crystal  symmetry  case  method  remark  result
H:Si0.5Ge0.5(100)-2×1 (two H per dimer, one on each atom)  -  reaction Si-H* + SiH2(NEt2)2 → Si-SiH2(NEt2)* + HNEt2 (ligand exchange on a hydrogen-ended surface), 1.22 nm² cell  rev-vdW-DF2//r²SCAN+rVV10  not checked against measurements; one random arrangement of the alloy  energy of adsorption before reaction, with negative values for bound states -0.61 eV; overall reaction energy, from separated reactants to separated products 0.01 eV
alpha-quartz GeO2  P3121, trigonal  silicon substituting for germanium neighboring silicon substituting for germanium (SiGe–SiGe), charge 0, C1 symmetry, atom: the other of the defect's two Si, with 4 O as neighbours  r²SCAN  -  Einstein frequency along the stiffest axis (all other atoms fixed) 692 cm^-1; Einstein-oscillator wavenumber ν̃_E for one atom vibrating along its second-stiffest axis in an otherwise rigid lattice 656 cm^-1; Einstein-oscillator wavenumber ν̃_E for one atom vibrating along its axis of smallest force constant in an otherwise rigid lattice 644 cm^-1
reactant complex of the gas-phase protolysis Pt(CH3)(cod)F + HF → Pt(cod)F2 + CH4  -  singlet; cod: 1,5-cyclooctadiene  r²SCAN-D4//ωB97X-D3(BJ)  not checked against measurements  enthalpy change from the free reactants at 298 K -62.9 kJ/mol
m-HfO2(001)/a-SiO2 heterostructure  -  O atom (bonded to 4 Hf at 2.17 to 2.22 Å; 3.2 Å from the defect's centre; 2.6 Å into the monoclinic HfO2 from the interface) at an O vacancy (charge +1; spin moment 1 μB; 0.8 Å into the monoclinic HfO2 from the interface) in a stack  HSE06 ΔSCF  atoms' shifts narrowly missed their lab check; one small model of the interface; the mean of any spin-split line  O 1s binding energy shift with respect to the average peak position within the monoclinic HfO2 without the defect 0.40 eV